| Crystal | Symmetry | System | Theory | Remark | Result |
|---|---|---|---|---|---|
| monoclinic Hf2GeSi3 | C2 | (100) surface plane, d_slab = 8.8 Å | DFT-PBEsol | - | average nearest-neighbour interatomic distance 2.608 angstrom; film thickness measured between the outermost atomic centers 6.688 angstrom; minimum atomic pair distance r_min 2.554 angstrom |
| Y2Sc2AlPN4 | Imm2 | (010) surface, 4.5 Å film | DFT-PBEsol | - | average nearest-neighbour interatomic distance 2.109 angstrom; film thickness measured between the outermost atomic centers 3.169 angstrom; minimum atomic pair distance r_min 1.936 angstrom |
| Sn4Mg3CdO8 | - | sheet | DFT-PBEsol | - | average nearest-neighbour interatomic distance 2.050 angstrom; vertical distance between the top and bottom atoms 1.857 angstrom; a-axis lattice constant 7.878 angstrom; mean nearest-neighbour (NN) distance of cadmium for a coordination number of 4 2.162 angstrom; mean nearest-neighbour (NN) distance of magnesium for a coordination number of 4 1.983 angstrom |
| orthorhombic Fe2CoNi | Pmmm | (110) surface plane, d_slab = 5.9 Å | DFT (LDA) | - | average nearest-neighbour interatomic distance 2.400 angstrom; film thickness measured between the outermost atomic centers 3.992 angstrom; minimum atomic pair distance r_min 2.390 angstrom |
| HfTiN2 | P4/nmm | (100) surface, 7.8 Å film | DFT-PBE | - | average nearest-neighbour interatomic distance 2.093 angstrom; film thickness measured between the outermost atomic centers 6.219 angstrom; minimum atomic pair distance r_min 2.019 angstrom |
| rhombohedral Sb2Te3 | R-3m | 2D form, 1 monolayer | PBE+D3(BJ) | - | average nearest-neighbour interatomic distance 3.023 angstrom; vertical distance between the top and bottom atoms 7.407 angstrom; a-axis lattice constant 4.236 angstrom |
| Sb | - | thin (11-20)-oriented layer, t ≈ 9 Å, outermost Sb atoms replaced with Sn | DFT-PBE | - | average nearest-neighbour interatomic distance 2.945 angstrom; vertical distance between the top and bottom atoms 6.446 angstrom; nearest-neighbour separation between a substitutional atom and the host film 2.945 angstrom |
| hexagonal Sr3CrN3 | P63/m | (0001) surface plane, d_slab = 10.5 Å | DFT-PBE | doubtful | average nearest-neighbour interatomic distance 2.116 angstrom; film thickness measured between the outermost atomic centers 7.843 angstrom; minimum atomic pair distance r_min 1.727 angstrom |
| orthorhombic TiRuSi | Pnma | (001) surface plane, d_slab = 3.6 Å | DFT-PBE | - | average nearest-neighbour interatomic distance 2.426 angstrom; film thickness measured between the outermost atomic centers 2.343 angstrom; minimum atomic pair distance r_min 2.382 angstrom |
| trigonal Zn4SSe2Te | P3m1 | (11-20) surface plane, d_slab = 10.2 Å | DFT-PBE | - | average nearest-neighbour interatomic distance 2.421 angstrom; film thickness measured between the outermost atomic centers 9.133 angstrom; minimum atomic pair distance r_min 2.260 angstrom |
| monoclinic MgCdZnO3 | P21/m | (100) surface plane, d_slab = 16.4 Å | DFT (r2SCAN) | - | average nearest-neighbour interatomic distance 2.103 angstrom; film thickness measured between the outermost atomic centers 15.55 angstrom; minimum atomic pair distance r_min 1.911 angstrom |
| rhombohedral V2MnCoSb2 | R3m | (11-20) surface plane, d_slab = 6.2 Å | DFT-PBE | doubtful | average nearest-neighbour interatomic distance 2.384 angstrom; film thickness measured between the outermost atomic centers 4.579 angstrom; minimum atomic pair distance r_min 2.266 angstrom |